Computed values

ZnO (P63mc) with Si on 1.39% of the Zn sites (5.9×10²⁰ cm⁻³), periodic array of neutral dopants, at the undoped r2SCAN lattice, no spin-orbit coupling by r2SCAN (remark: not checked against measurements) => band velocity renormalization v/v<sub>undoped</sub> at the Fermi surface (corrected for Brillouin-zone folding) 1, retained spectral weight (unfolded band, Fermi surface) 97 %, Si band character at E<sub>F</sub> 0.3 %, contribution of the replaced host atom to the band at the Fermi surface before doping 0.6 %
Y-doped polar orthorhombic ZrO<sub>2</sub> (Pca2₁) with Y on 6.25% of cation sites and charge-compensating vacancies on 1.56% of O sites, (111) film with ε<sub>xx</sub> = ε<sub>yy</sub> = 0% in the film plane, one Zr<sub>30</sub>Y<sub>2</sub>O<sub>63</sub> SQS supercell, homogeneous reversal, former spacer layers carrying the polarization afterwards and former polar layers acting as spacers by r2SCAN+rVV10 (remark: this method missed its lab check; real films switch at far lower fields) => forward intrinsic coercive field (maximum-slope estimate from the switching path) 7.5 MV/cm, ideal coercive field from the steepest point of the switching energy profile, backward 5.6 MV/cm
H-passivated Si(100)-2×1 with each dimer atom bonded to one H, SiH3(NSi2H6) adsorbed, supercell area 1.18 nm², p<sub>gas</sub> = 10 Pa by transition-state theory on r2SCAN+rVV10 (remark: not checked against measurements) => base-10 logarithm of the equilibrium fractional coverage of the intact adsorbate at 250 °C, without reactions -9.6
gaseous InH2(SMe)⁺, doublet, cation of: dihydrido(methanethiolato)indium by ωB97X-D3(BJ) => net Hirshfeld charge on the In atom 0.71 e, Hirshfeld charge q per single-atom H ligand on the central In -0.06 e, Hirshfeld charge on the methanethiolato ligand 0.41 e, Hirshfeld N<sub>α</sub> − N<sub>β</sub> for the In atom 0.04, Hirshfeld atomic spin population of each lone hydrogen atom on the central indium 0, Hirshfeld spin population on the methanethiolato ligand 0.97
rearranged form of bare β-Si3N4(0001), after replacing 2 N by 3 O at 1.3 places per nm², reaction 2 N(surface) + 3 H2O(g) → 3 O(surface) + 2 NH3(g), 1.50 nm² cell by HSE06//r2SCAN+rVV10 (remark: not checked against measurements; a rebuilt layer, which a real surface needn't reach; its edge-sharing tetrahedra may be unusually reactive) => mean ΔE<sub>rxn</sub> from zero up to this coverage -4.98 eV, mean energy of reaction for raising the coverage from 0.7 per nm² to this value -5.45 eV
Na<sub>2</sub>In (C222<sub>1</sub>, #20), geometry optimized at the r²SCAN level, axis convention a < c < b by HSE06 (remark: its Fermi surface is small, so slight doping could change this greatly) => ballistic-limit conductance per cross-sectional area, current crossing the (111) plane 0.0237 ×10¹⁵ S/m²
amorphous InGaZnO<sub>4</sub> generated with a cooling rate of 3 K/ps, O atom (bonded to 1 In, 1 Ga and 1 Zn at 1.83 to 2.14 Å), no defects, quench #1 by HSE06 on r2SCAN geometries (remark: such values missed their lab check; a learned potential made the glass) => ¹⁷O quadrupolar coupling constant C_Q 5.71 MHz
Cu (Fm-3m), free-standing 0.72 nm thick (100) film, 4 atomic layers, with 7.8 N atoms/nm² adsorbed in an ordered layer on the top face by PBEsol on rescaled r2SCAN geometries (remark: not checked against measurements) => E<sub>ads</sub> per N atom (vs. ½ N<sub>2</sub>, negative = exothermic, ZPE excluded) -0.01 eV
TiAl (P4/mmm, #123), one O atom captured by the Al monovacancy, O with 1 Al and 4 Ti neighbors, one Ti leaving its site to form the antisite Ti_Al by PBEsol on rescaled r2SCAN geometries (remark: not checked against measurements; run without spin, though r2SCAN would give the crystal moments) => interstitial O–vacancy binding energy without zero-point correction (positive = attractive) 1.39 eV, trapping energy of interstitial oxygen at the vacancy (positive if trapping is favourable, including r2SCAN zero-point energy) 1.40 eV
Si on Se's site in free-standing monolayer 1T-PtSe2 by rev-vdW-DF2 (remark: such values missed their lab check) => trap level E<sub>t</sub> − E<sub>v</sub> (0/+) -0.13 eV, trap depth E<sub>c</sub> − E<sub>t</sub> (0/+) 1.44 eV, ε(+1/0) vs. vacuum -6.00 eV, trap level E<sub>t</sub> − E<sub>v</sub> (-/0) 1.42 eV, trap depth E<sub>c</sub> − E<sub>t</sub> (-/0) -0.12 eV, ε(0/-1) vs. vacuum -4.44 eV
gas-phase dissociation VO(OiPr)2 → V(OiPr)2 + O by PBE0-D3(BJ)//ωB97X-D3(BJ) (remark: not checked against measurements) => bond dissociation energy at 0 K 5.73 eV
amorphous SiO2 of low density, one H2 molecule, at one cell's bottleneck, centred 3.24 Å from the nearest atom of the undisturbed glass, closest contact H to O 2.95 Å by transition-state theory on r2SCAN+rVV10 (remark: not checked against measurements; the glass is a bond-switching model; may be far too high, as there is hardly a barrier; the top is approximate, as no saddle converged; uncertain by an order of magnitude or more; a real film may be far more permeable) => log₁₀[P/(mol m⁻¹ s⁻¹ Pa⁻¹)] (that cell, dilute gas, 25 °C) -11.0, log₁₀[P/(mol m⁻¹ s⁻¹ Pa⁻¹)] (that cell, dilute gas, 200 °C) -11.0, log₁₀[P/(mol m⁻¹ s⁻¹ Pa⁻¹)] (that cell, dilute gas, 400 °C) -11.0, log₁₀[P/(mol m⁻¹ s⁻¹ Pa⁻¹)] (that cell, dilute gas, 900 °C) -10.8
VSi<sub>2</sub> (P6<sub>2</sub>22, #180), freestanding 0.74 nm (10-10) film, 11 atomic planes, both surfaces truncated at the Si plane 0.64 Å above the next Si plane by PBEsol on rescaled r2SCAN geometries (remark: this method missed its lab check on elements' work functions) => Φ 4.37 eV
reaction TiCpCl3* → TiCpCl2* + Cl* on Si-terminated C54-TiSi2(111) by RPBE//rev-vdW-DF2 (remark: the reactant is unbound in this method, so this means little) => E<sub>a</sub> from the adsorbed reactant 1.07 eV
gas-phase reaction WOCl4(thf) → WOCl4 + THF, thf: tetrahydrofuran by a collision-limit estimate on ωB97M-V//PBE0-D3(BJ) (remark: not checked against measurements) => log10 of the upper-bound first-order rate constant (s⁻¹) in the high-pressure limit at 200 °C 9.4, log10 of the upper-bound first-order rate constant (s⁻¹) in the high-pressure limit at 300 °C 11.0, log10 of the upper-bound first-order rate constant (s⁻¹) in the high-pressure limit at 400 °C 12.1
tetragonal (P4mm) PbTiO<sub>3</sub>(001) sandwiched between short-circuited Ir(001) electrodes, 17 cation planes thick, ending in PbO, fcc Ir strained to fit the film, abrupt single-domain model by RPBE on r2SCAN+rVV10 geometries (remark: the same calculation in HSE06 missed its lab check) => electron SBH at the interface on the tail side of the polarization vector 0.68 eV, electron barrier height for polarization directed toward the interface 0.85 eV, depth of the valence-band maximum below the electrode Fermi level (P away from the interface) 1.11 eV, E<sub>F</sub> − E<sub>V</sub> at the interface that the polarisation points towards 0.95 eV
the aqueous cleavage of the Si-O bond of Si(OH)3-OSiH3 (a cluster model of SiO2) by HF2⁻, 2 further explicit waters, etchant at 1 mol/L, associative path by PBE0-D3(BJ)/SMD//B3LYP-D4 (remark: this method missed its lab check) => ΔG<sub>RC</sub> relative to isolated reactants (T = 25 °C) -3.1 kJ mol⁻¹, Gibbs free energy of the first transition state (Si-F bond formation) relative to the separated reactants at 25 °C 44.9 kJ mol⁻¹, G(first intermediate, adduct) − G(separated reactants) at 25 °C 29.7 kJ mol⁻¹, TS2 free energy referenced to the free reactants (H-transfer step, T = 25 °C) 39.4 kJ mol⁻¹, ΔG(IM2) relative to isolated reactants (adduct, T = 25 °C) 38.8 kJ mol⁻¹, ΔG‡ for Si-O bond cleavage via TS3 measured from the separated reactants at 25 °C 46.3 kJ mol⁻¹
HgCd<sub>2</sub> (I4/mmm, #139) by RPBE + Boltzmann transport with electron-phonon scattering (remark: the same calculation in r2SCAN missed its lab check; the phonons aren't converged) => ρ<sub>a</sub>(295 K), phonon-limited 26.0 μΩ·cm, phonon-limited electrical resistivity along c at 295 K 17.5 μΩ·cm, electron-phonon resistivity ρ<sub>e</sub>-ph at 295 K (inverse of the orientationally averaged conductivity) 22.4 μΩ·cm, electron mean free path at 295 K, ρλ/ρ<sub>ph</sub> 5.08 nm
polar o-phase of Hf<sub>0.5</sub>Zr<sub>0.5</sub>O<sub>2</sub> (Pca2₁), (011)-oriented film at -3% biaxial strain, single Hf<sub>16</sub>Zr<sub>16</sub>O<sub>64</sub> special quasirandom structure by LDA (remark: not checked against measurements) => a-axis length 5.042 Å, unit-cell dimension along the b axis 5.014 Å, c-axis length 5.009 Å
Sc-substituted wurtzite AlN (4.17% cation-site substitution), zero pressure, single Al<sub>46</sub>Sc<sub>2</sub>N<sub>48</sub> SQS realization, lowest switching path found with all atoms free to move independently, 48 f.u. by HSE06 on r2SCAN+rVV10 geometries (remark: not checked against measurements) => activation barrier for ferroelectric switching 84.6 meV per formula unit
Zr<sub>5</sub>Pd<sub>9</sub>P<sub>7</sub> (Amm2, #38), geometry optimized at the r²SCAN level, axis convention a < c < b by PBEsol + Boltzmann transport with a constant mean free path (remark: the same calculation in r2SCAN missed its lab check) => apparent carrier concentration from the magnitude of the mean Hall coefficient at 295 K 0.480 ×10²² cm⁻³, Hall mobility per nm of mean free path at 295 K 2.31 cm²/(V s)
reaction Ru(acac)2(CO)* → Ru(acac)(CO)* + acac* on Ru(10-15), acac: acetylacetonate by RPBE//rev-vdW-DF2 (remark: the barrier may be far too high, as the path may not begin at the reactant's lowest pose; no saddle, and the path may rise further) => peak energy of the proposed reaction pathway with respect to the adsorbed reactant 0.65 eV
an isolated pair of neutral Ar and As atoms, lowest electronic state found, relative to the separate atoms by scalar-relativistic CCSD(T) (remark: not checked against measurements) => interatomic potential at 2.6 Å 0.821 eV, interatomic potential at 2.8 Å 0.436 eV, interatomic potential at 3 Å 0.220 eV, interatomic potential at 3.25 Å 0.084 eV, interatomic potential at 3.5 Å 0.023 eV
CH<sub>3</sub>NCH/RhSi(011) (MnP-type, Si-terminated, axes b < a < c) by RPBE//rev-vdW-DF2 (remark: the same calculation in rev-vdW-DF2 missed its lab check) => reaction energy to form it from the gases CH<sub>4</sub>, NH<sub>3</sub> and H<sub>2</sub> 2.84 eV